Computed values

formula	space group	system	functional	remark	result
acac loss from adsorbed AlH(acac), giving AlH* + acac*, on Cu(111)	-	acac: acetylacetonate	harmonic transition-state theory on r2SCAN+rVV10//rev-vdW-DF2	the same calculation in rev-vdW-DF2 missed its lab check on barriers	log10 of the rate constant of the forward reaction in s⁻¹ at 200 °C -7.9; log10 of the rate constant of the forward reaction in s⁻¹ at 300 °C -4.1; log10 of the rate constant of the forward reaction in s⁻¹ at 400 °C -1.5; log10 of the reverse rate constant in s⁻¹ at 300 °C, per site at unit coverages 11.7
gaseous RhCp(CO)(SMe2)⁺	-	doublet, cation of: carbonyl(cyclopentadienyl)(dimethyl sulfide)rhodium	ωB97X-D3(BJ)	-	charge on the Rh atom from Hirshfeld population analysis (HPA) 0.32 e; Hirshfeld charge on the Cp ligand 0.24 e; Hirshfeld (stockholder) charge of bound CO 0.07 e; Hirshfeld charge on the dimethyl sulfide ligand 0.38 e; Hirshfeld ρs(Rh) 0.60; Hirshfeld spin population on the Cp ligand 0.29
the transition state of the gas-phase reaction Si(CH3)3(NHSi(CH3)3) + SiH3NHSiH3 → Si(CH3)3(N(SiH3)2) + Si(CH3)3(NH2)	-	singlet path; second reactant: a molecular model of an imide bridge; surface modeled: silicon nitride	ωB97X-D3(BJ)	-	bond-breaking Si···N distance 1.92 Å; Mayer bond order of the scissile silicon–nitrogen bond 0.75; bond-breaking H···N distance 1.86 Å; Mayer bond order of the scissile hydrogen–nitrogen bond 0.08; length of the forming Si–N bond 2.30 Å; Mayer bond order of the developing silicon–nitrogen bond 0.42
the aqueous cleavage of the Ge-O bond of GeH3-OH by H3PO4	-	3 further explicit waters, etchant at 1 mol/L, associative path	ωB97M-V/SMD//B3LYP-D4	this method missed its lab check	complexation free energy at 25 °C (reactant complex minus separated reactants) 15.9 kJ/mol; free energy of TS1 with respect to the isolated reactants at 25 °C (Ge–O formation with 2 H transfers) 54.1 kJ/mol; ΔGIM relative to the sum of the isolated reactants (adduct intermediate, T = 25 °C) 50.0 kJ/mol; relative Gibbs energy of TS2 (Ge-O cleavage and H transfer, 25 °C, separated reactants = 0) 50.7 kJ/mol
perovskite superlattice with SrTiO3 and BaTiO3 layered parallel to the (001) plane	-	2 and 2 cation planes in turn, stress-free, space group Cm	DFT (PBEsol)	not checked against measurements; its symmetry isn't settled	lowest optical phonon frequency ω(Γ) for the 40-atom cell with no LO-TO correction 25 cm⁻¹; frequency of the hardest optical Γ mode in the 40-atom cell with no LO-TO correction 813 cm⁻¹
gaseous AlBr3(CO)	-	-	PBE0-D3(BJ)	-	distance from the central Al to the ligand Br atom 2.251 Å; distance from the central Al to the ligand C atom 2.155 Å; intrinsic atomic orbital (IAO) charge of the central Al atom 0.72 e; q_Bader(Al), central atom 2.36 e
CsHg	P-1, #2	relaxed using the r2SCAN functional, a the shortest axis and c the longest	LAK + Boltzmann transport with a constant mean free path	not checked against measurements	three-axis-averaged transverse orbital Δρ/ρ(0) at Bℓ = 100 T nm (ℓ the mean free path) 2.7 %; three-axis-averaged transverse orbital Δρ/ρ(0) at Bℓ = 1000 T nm (ℓ the mean free path) 60 %; longitudinal orbital magnetoresistance Δρ/ρ at Bℓ = 100 T nm, averaged over three axes 1.5 %; longitudinal orbital magnetoresistance Δρ/ρ at Bℓ = 1000 T nm, averaged over three axes 27 %
a-HfSiO4	-	reaction Hf-O + H2 → Hf-H + H-O of one molecule with one Hf-O bond, single typical site: bond length 2.06 Å, Hf under attack with 6 O neighbors, departing O with 3 Hf neighbors and angles to the bond of 111° and 115°	PBE0-D3(BJ) on r2SCAN+rVV10 geometries	a learned potential made the glass	computed Γ-point band gap of the cell before the molecule is introduced 6.71 eV; computed cell bandgap at the Γ point with the molecule adjacent, prior to reaction 6.72 eV
gas-phase oxidative addition of Si2H6 to Ru(C6H6) to form Ru(C6H6)(SiH3)2	-	-	ωB97M-V//ωB97X-D3(BJ) (ωB97X-V for some structures)	this method missed its lab check on transition metals' reaction enthalpies; a species has a lower, rearranged form; the bond is only partly broken in the product; a species is a high-lying triplet, not what would really form	heat of reaction ΔH at 298 K -157.2 kJ/mol; Gibbs free energy of the products relative to the reactants at 100 °C and 1 bar -103.9 kJ/mol; Gibbs free energy of the products relative to the reactants at 200 °C and 1 bar -88.9 kJ/mol; Gibbs free energy of the products relative to the reactants at 300 °C and 1 bar -74.0 kJ/mol; Gibbs free energy of the products relative to the reactants at 400 °C and 1 bar -59.2 kJ/mol
gaseous (CH3)2CHNHCH(CH2)CH3	-	-	ωB97M-V//ωB97X-D3(BJ)	not checked against measurements	adiabatic electron affinity 0.37 eV
Co(CO)2(NO)/CoSi2(110) with mixed Co/Si termination	-	-	r2SCAN+rVV10//rev-vdW-DF2	the same calculation in rev-vdW-DF2 missed its lab check	energy of formation from Co(s), CH4(g), H2O(g), NH3(g) and H2(g) 5.45 eV
bare Ru(0001)	-	(dimethylamino)trimethylsilane adsorbed, 1.01 nm² cell	r2SCAN+rVV10	-	μ_cell(after adsorption) − μ_cell(before adsorption), positive for the positive end outward 0.90 e Å; work function change upon adsorption -1.63 eV; zero-point correction to the adsorption energy, ΔE_ZPE -0.02 eV; harmonic entropy change of adsorption, ΔS_ads(250 °C, 1 bar) -203 J/(mol K)
dicobalt hexacarbonyl tert-butylacetylene adsorbed on bare MgO(100)	-	molecular adsorption, coverage 0.71 nm⁻²	rev-vdW-DF2//r2SCAN+rVV10	not checked against measurements	adsorption energy E_ads (negative = exothermic) -0.78 eV
one Au atom on suspended single-layer 1H-WS2 with two adjacent S2 double vacancies, each an empty column	-	transition state for permeation through the layer	r2SCAN+rVV10	-	normal distance to the central plane of the 2D layer 0.00 Å; Bader charge of Au -0.41 e; Hirshfeld spin moment of Au 0.07 μB; net spin moment 1 μB; r_min(Au–W) 2.34 Å; sheet distortion energy (E_dist) 2.45 eV
pristine, atomically flat Ir(111) surface of fcc Ir	-	(1×1) surface cell	PBEsol + Boltzmann transport	the same calculation in r2SCAN missed its lab check	surface diffuseness 1 − p (0 = fully specular) 0.531; thickness-normalized surface resistivity contribution, Δρ·t per surface, thick film 3.12 μΩ cm nm; surface diffuseness 1 − p of the unrelaxed structure (0 = fully specular) 0.528; thickness-normalized surface resistivity contribution, Δρ·t per surface, thick film, hypothetical perfectly diffuse surface 5.88 μΩ cm nm
Lu-substituted wurtzite GaN (33.3% cation-site substitution)	-	fully relaxed, one Ga32Lu16N48 SQS, lowest unconstrained polarization switching pathway found for 48 f.u.	r2SCAN meta-GGA	not checked against measurements	polarization reversal barrier 68.6 meV per formula unit